DFT results

compound	space group	system	functional	remark	ionization potential [eV]
BiAlS3 (bismuth aluminum sulfide)	P3m1	2D form, 3 layers thick	r²SCAN+D4	doubtful	3.39